With mBEEF, we obtain for Sm2Rh6BC [Fm-3m] (remark: doubtful: the cell isn't fully relaxed) a magnetization M of 1.0 μB/atom. Calculations on fluorite-type CrO2 [Fm-3m] with HSE yield a magnetization M of 0.7 μB/atom. When CrO2 (P42/mnm) is measured, the saturation moment per atom is 0.677 μB (0 K). Calculations on Ta2MnVPt4 [Cmmm] with HSE yield a magnetization M of 0.5 μB/atom. Calculations on D022-Mn3Ga [I4/mmm] (+1% uniaxial strain along [001]) with WC yield a magnetization M of 0.5 μB/atom. Experiment gives unstrained Mn3Ga (D022, I4/mmm) a saturation moment per atom of 0.26 μB. With rSCAN, we obtain for Co3Ge [Pm-3m] a magnetization M of 1.2 μB/atom. Calculations on CrFe2Pd2 [Fmmm] with rMS-RPBEl (remark: doubtful) yield a magnetization M of 0.6 μB/atom. Calculations on Ti3Ni2Ga [P4/mmm] (in the Sc3Ni2Ga lattice) with vdW-DF-cx yield a magnetization M of 0.3 μB/atom. Calculations on MgFePt2 [P4/mmm] (+1% biaxial strain in the (001) plane, other dimensions held) with r²SCAN yield a magnetization M of 1.0 μB/atom.